{"compound": "LaIr2Al10", "space_group": "Cmcm", "method": "r²SCAN", "states at the Fermi level per eV per atom of its element (La 5d)": 0.64, "states at the Fermi level per eV per atom of its element (La 4f)": 0.11, "states at the Fermi level per eV per atom of its element (Ir 5d)": 0.27, "states at the Fermi level per eV per atom of its element (Al 3p)": 0.18}
{"compound": "MgNiIn3", "space_group": "P2_1/m", "method": "r²SCAN", "volume [Å³ per atom]": 21}
{"compound": "C10H6BrN3S", "space_group": "P-1", "method": "r2SCAN+rVV10", "electron effective mass [electron masses]": 4.60}
{"compound": "Y3Ag4MnS8", "space_group": "C2/m", "method": "r²SCAN", "log moment slope with log volume": 0.04, "hydrostatic bulk modulus [GPa]": 52.0}
{"compound": "NaLi2ScBr6", "space_group": "C2", "method": "r2SCAN+rVV10 shifted to the HSE06 gap", "onset of direct absorption at 1 per μm [eV]": 4.73, "calculated onset above band gap [eV]": 0.13, "onset of direct absorption at 10 per μm [eV]": 4.82, "direct absorption at 589 nm [per μm]": 0.00, "efficiency of an ideal solar cell 0.5 μm thick by direct absorption [%]": 0.0}
{"compound": "C15b AuBe5", "method": "r²SCAN", "mean Bader charge (Au) [e]": -3.23, "mean Bader charge (Be) [e]": 1.42}
{"compound": "Ag2Sc2TiS6", "space_group": "P-31m", "method": "r²SCAN", "energy above hull [meV/atom]": 18, "cohesive energy [eV/atom]": 4.73, "density [g/cm³]": 4.20}
{"compound": "AcFeIrO6", "space_group": "P312", "method": "HSE06", "calculated least direct gap [eV]": 1.53}
{"compound": "SrLa6In5", "space_group": "Immm", "method": "r²SCAN", "magnetisation [T]": 0.028, "spin polarisation at Fermi level [%]": 14}
{"compound": "Li4HgAs2", "space_group": "R-3m", "method": "r²SCAN", "hole mass (in the ab plane) [m_e]": 0.58, "hole mass (along c) [m_e]": 1.0}
{"compound": "Sr2Ir2Zn3", "space_group": "C2/m", "method": "r²SCAN", "unscreened plasma energy of free electrons [eV]": 3.64, "least unscreened plasma energy over polarisations [eV]": 2.51, "lowest plasmon [eV]": 11.65, "plasmonic quality −ε1/ε2 at 633 nm": 0.44, "sunlight absorbed by an opaque piece [%]": 42, "daylight through a 10 nm film [%]": 37}
{"compound": "Nd2Tl", "space_group": "P6_3/mmc", "method": "r²SCAN", "mean Bader basin volume (Nd) [Å³]": 26.1, "mean Bader basin volume (Tl) [Å³]": 40.8}
{"compound": "CaLa2Ga2", "space_group": "P4/mbm", "method": "r²SCAN", "plasma frequency [eV]": 2.05, "rms Fermi velocity [×10⁵ m/s]": 2.38, "resistivity times mean free path [×10⁻¹⁶ Ω m²]": 29.6, "lowest plasma frequency [eV]": 1.74, "highest plasma frequency [eV]": 2.55, "resistivity times mean free path along best axis [×10⁻¹⁶ Ω m²]": 19.9}
{"compound": "ordered Mg0.5Zn2.5Au2", "space_group": "C2/m", "method": "r²SCAN", "elastic constant (C44) [GPa]": 21.2, "elastic constant (C55) [GPa]": 20.0, "elastic constant (C66) [GPa]": 38.7, "elastic constant (C15) [GPa]": 23.4, "elastic constant (C25) [GPa]": -1.0, "elastic constant (C35) [GPa]": -7.4}
{"compound": "Zr4TiGa3", "space_group": "Pmm2", "method": "r²SCAN", "electrons per atom (filled shells, Zr 4d)": 3.0, "band centre from the Fermi level (filled shells, Zr 4d) [eV]": -1.27, "electrons per atom (filled shells, Ti 3d)": 2.8, "band centre from the Fermi level (filled shells, Ti 3d) [eV]": -1.06, "electrons per atom (filled shells, Ga 4s)": 1.1, "band centre from the Fermi level (filled shells, Ga 4s) [eV]": -6.54}
{"compound": "Li3Sc3HfSe8", "space_group": "R-3m", "method": "r²SCAN", "hole mass (in the ab plane) [m_e]": 0.37, "hole mass (along c) [m_e]": 3.3}
{"compound": "Ni4Cu3Ga2", "space_group": "P-3m1", "method": "r²SCAN", "permittivity at 633 nm (ε1)": -6.9, "permittivity at 633 nm (ε2)": 14}
{"compound": "C10H4Cl4O2", "space_group": "I41/a", "method": "r2SCAN+rVV10", "volume [Å³ per atom]": 14}
{"compound": "NaPdPb", "space_group": "Fmmm", "method": "r²SCAN", "field gradient Vzz (Na) [×10²¹ V/m²]": -1.59, "field gradient's asymmetry (Na)": 0.37, "quadrupole coupling size (Na) [MHz]": 4.01, "highest NQR line (Na) [MHz]": 2.05, "field gradient Vzz (Pd) [×10²¹ V/m²]": -6.96, "field gradient's asymmetry (Pd)": 0.68}
{"compound": "Mg2InNbN4", "space_group": "Pmn2_1", "method": "r²SCAN", "electrons per atom (filled shells, N 2p)": 4.4, "band centre from the valence band top (filled shells, N 2p) [eV]": -1.58}
{"compound": "Ca2Zn6Al", "space_group": "P-3m1", "method": "r²SCAN", "shear modulus [GPa]": 13.3, "Young's modulus [GPa]": 37.3, "Poisson ratio": 0.40, "density [g/cm³]": 4.99, "hydrostatic bulk modulus [GPa]": 62.3, "universal anisotropy index": 53}
{"compound": "Cs2LaGdO4", "space_group": "P-3m1", "method": "r²SCAN", "field gradient Vzz (Cs) [×10²¹ V/m²]": -21.8, "field gradient's asymmetry (Cs)": 0.00, "quadrupole coupling size (Cs) [MHz]": 1.81, "highest NQR line (Cs) [MHz]": 0.388, "field gradient Vzz (La) [×10²¹ V/m²]": 16.4, "field gradient's asymmetry (La)": 0.00}
{"compound": "SrLaZnGa", "space_group": "F-43m", "method": "r²SCAN", "permittivity at 633 nm (ε1)": -6.1, "permittivity at 633 nm (ε2)": 28}
{"compound": "Sc3Ru2PtGa3", "space_group": "P-62m", "method": "r²SCAN", "calculated band gap [eV]": 0.0}